First-principles data

formula  space group  case  functional  surface energy γ [J m-2]  experiment
Gd2VO2Se2  R-3m  (10-14) surface  r2SCAN  0.93  -
kappa-aluminum oxide  -  (120) face  r2SCAN  1.85  Al2O3 (phase not stated): mean surface energy 0.905 J/m² (polycrystal)
Sc3HfN  P3m1  (01-12) surface  r2SCAN  1.40  -
PtPb15S32  I4, tetragonal  (112) face  r2SCAN  0.27  -
Cd13TeS12  R-3, rhombohedral  (10-11) face  r2SCAN+rVV10  0.61  -
Al2Zn4AgLiO8  P21/c, monoclinic  (10-2) face  r2SCAN  0.98  -
Li2AgSbS4  I-42m  (101) surface  r2SCAN  0.35  -
Sc4ZrC4  I4/m  (001) surface  r2SCAN  1.27  -